Q: What does r²SCAN give for RhSn [P213]?
A: The ωp is 1.88 eV, the vF,rms is 3.20 ×10⁵ m/s and the product of resistivity and mean free path is 46.8 ×10⁻¹⁶ Ω m².

Task: estimate the r²SCAN result for monoclinic Y2Ti4Cu3N3 [C2/c, No. 15].
Answer: worst-axis ρ0λ 39.2 ×10⁻¹⁶ Ω m²

Task: estimate the r²SCAN result for orthorhombic CrRu3 [Imm2, No. 44].
Answer: logarithmic volume derivative of the magnetic moment 2.62 and modulus of hydrostatic compression 263 GPa

Task: estimate the r²SCAN result for tetragonal Ta3PdCu [I4mm, No. 107].
Answer: Cu quadrupolar coupling constant CQ (absolute value) 2.38 MHz and max. NQR freq. (Cu) 1.19 MHz